{"compound": "Co3GeNiSi3Ti2", "space_group": "P1", "method": "r2SCAN+rVV10", "cell volume per atom [Å3/atom]": 13}
{"compound": "Pt3Se10Zr2", "space_group": "C2/m", "system": "2D slab, layer count 1", "method": "LDA", "remark": "doubtful: it includes the strain energy of another functional's geometry", "formation energy from the elements [eV atom⁻¹]": -0.7}
{"compound": "Ce3UB3C5", "space_group": "Pmm2", "method": "SevenNet-0 (machine-learned potential)", "remark": "doubtful: the cell and its end members may not have kept one structure", "ΔH_mix relative to U4B3C5 (Pmm2) and Ce4B3C5 (Pmm2) [meV atom⁻¹]": 27.32}
{"compound": "LaYO2", "space_group": "R-3m", "system": "Ti substituting for Y, 1 in 7", "method": "r2SCAN", "remark": "doubtful: the moment doesn't fit the electron count, so bands are partly filled on this k-mesh", "calculated electronic gap between occupied and empty levels [eV]": 0.000}
{"compound": "Ag2GeS4Sr", "space_group": "I222", "system": "substitutional Na impurity at the Ag site (Na_Ag), 1 out of 8", "method": "SG4", "substitution energy [eV]": -1.5}
{"compound": "AgAlTe4Zn2", "space_group": "I-42m", "system": "substitutional Pt impurity at the Ag site (Pt_Ag), 1 out of 4", "method": "HSE06", "calculated widest gap in the density of states around E_F [eV]": 1.294, "calculated electronic gap between occupied and empty levels [eV]": 0.000}
{"compound": "Pd2SnSr5", "space_group": "Fmmm", "method": "HSE06", "DOS within ~0.4 eV of E_F [states/eV per atom]": 0.488}
{"compound": "Ba3NaO6Sb", "space_group": "R-3c", "system": "neutral Sb-site vacancy (V_Sb), supercell size: 44 atoms", "method": "HSE06", "calculated widest gap in the density of states around E_F [eV]": 2.329, "calculated electronic gap between occupied and empty levels [eV]": 1.274, "total spin magnetic moment of the cell [μ_B]": 5, "highest spin magnetic moment among all atomic sites [μ_B]": 0.790}
{"compound": "Ga3Al2As5", "space_group": "I-4m2", "system": "(100) surface, 8.0 Å film", "method": "HSE06", "calculated minimum direct band gap [eV]": 2.178, "measured": "Al0.40Ga0.60As (alloy, F-43m): band gap = 1.92 eV (film, 296 K, band-edge photoluminescence peak energy, composition by AES)"}
{"compound": "Al4Au3SbSr2", "space_group": "P-4m2", "system": "neutral Sr-site vacancy (V_Sr), 30-atom supercell, referenced to the pure elements", "method": "PBEsol", "defect formation enthalpy ΔH_f [eV]": 3.1}
{"compound": "Ba3LaRu2O9", "space_group": "P63/mmc", "method": "r2SCAN+D3(BJ)", "calculated widest gap in the density of states around E_F [eV]": 0.509, "calculated electronic gap between occupied and empty levels [eV]": 0.000}
{"compound": "germania", "space_group": "I4/m", "system": "substitutional vanadium impurity at the Ge site, 25% V substitution", "method": "optB88-vdW", "total spin magnetic moment of the cell [μ_B]": 1, "highest spin magnetic moment among all atomic sites [μ_B]": 0.936}
{"compound": "Cu4S6SiSn", "space_group": "Cm", "method": "r2SCAN", "bulk modulus K [GPa]": 79}
{"compound": "SnSi4", "space_group": "I-4m2", "system": "neutral Sn vacancy, 30-atom cell, Sn-rich", "method": "GAM", "remark": "doubtful: it includes the strain energy of another functional's geometry", "defect formation enthalpy ΔH_f [eV]": 2.7}
{"compound": "Rb2Te5", "space_group": "C2/m", "system": "(001) surface plane, 5.1 Å thick", "method": "r2SCAN", "ionisation energy [eV]": 3.5}
{"compound": "AgScSe2", "space_group": "P212121", "method": "HSE06", "calculated bandgap energy [eV]": 1.7}
{"compound": "B2Fe6Ge", "space_group": "Immm", "system": "substitutional C impurity at the B site (C_B) (next to 1 B and 8 Fe), 1 out of 8", "method": "PBEsol+DMFT", "maximum dynamically screened moment of a d shell in the paramagnetic state [μ_B]": 1.150, "largest instantaneous d-shell moment m_inst [μ_B]": 2.025}
{"compound": "barium platinate", "space_group": "C2/m", "method": "r2SCAN", "cell volume per atom [Å3/atom]": 15}
{"compound": "Hg2MgSe3", "space_group": "Imm2", "system": "(100) surface plane, 6.5 Å thick", "method": "HSE06", "E_surf [J m⁻²]": 0.3}
{"compound": "D03 Fe3Ga", "method": "HISS", "remark": "doubtful: the average over energy may be far from the value at the Fermi level itself, and can even change the other way", "DOS within ~0.4 eV of E_F [states/eV per atom]": 0.351, "spin polarization near the Fermi level [%]": -42.39}
{"compound": "Nb4Sn2V", "space_group": "R-3m", "method": "PBEsol", "remark": "without LO-TO splitting", "highest optical phonon frequency at Γ [cm-1]": 269}
{"compound": "Cu2InSSe2", "space_group": "Cc", "system": "(010) surface plane, 17.6 Å thick", "method": "r2SCAN", "⟨d_NN⟩ [Å]": 2.331, "film thickness t from the outermost nuclear positions [Å]": 16.09, "shortest interatomic contact [Å]": 2.193}
{"compound": "O4WZr", "space_group": "I41/amd", "method": "PBEsol", "DOS within ~0.4 eV of E_F [states/eV per atom]": 0.662}
{"compound": "CdGeO4Zn", "space_group": "Cm", "system": "neutral Ge-site vacancy (V_Ge) (6-fold site), 28-atom supercell, referenced to the pure elements", "method": "PBEsol", "defect formation enthalpy ΔH_f [eV]": 9.9}
{"compound": "Ru3PdAl4", "space_group": "Pmmm", "system": "neutral Pd-on-Al antisite (next to 6 Al, 2 Pd and 6 Ru), 32-atom cell, from the pure elements", "method": "HSE06", "remark": "doubtful: it includes the strain energy of another functional's geometry", "defect formation enthalpy ΔH_f [eV]": 2.9}
{"compound": "FrTe2V", "space_group": "C2/c", "method": "PBEsol+SOC", "DOS within ~0.2 eV of E_F [states/eV per atom]": 0.836, "highest spin magnetic moment among all atomic sites [μ_B]": 1.982, "maximum absolute local orbital moment [μ_B]": 0.009}
{"compound": "CoCu2Al", "space_group": "R3m", "system": "(11-20) surface, 6.5 Å film", "method": "r2SCAN", "calculated bandgap energy [eV]": 0.0}
{"compound": "MnFe2Pt8", "space_group": "C2/m", "system": "(001) surface, 11.8 Å film", "method": "r2SCAN", "magnetic moment [μB per atom]": 1.2}
{"compound": "AgIrScZr", "space_group": "F-43m", "system": "(110) surface plane, 7.0 Å thick", "method": "SG4", "E_vac − E_F [eV]": 3.8}
{"compound": "CoPdTiZr", "space_group": "P4mm", "method": "PET-OMat-S (machine-learned potential)", "lowest Γ-point phonon frequency excluding acoustic modes (imaginary reported as negative) [cm-1]": 94.58}
{"compound": "Ca2PoTe", "space_group": "P4/mmm", "method": "HSE06", "modulus of rigidity (Hill average) [GPa]": 23.80, "Young's modulus E in the Hill approximation [GPa]": 58.81, "ΔH_mix relative to CaPo (Fm-3m) and CaTe (Fm-3m) [meV atom⁻¹]": 5.382, "ν_VRH": 0.236, "aggregate compressional wave velocity V_P [km s⁻¹]": 3.662, "v_t (polycrystal) [km s⁻¹]": 2.154}
{"compound": "copper(II) sulfate", "system": "substitutional Cl impurity at the O site (Cl_O) (1-fold site) in a sheet, 1 out of 16", "method": "r2SCAN+D3(BJ)-ATM", "remark": "not the ground state", "substitution energy [eV]": 1.1}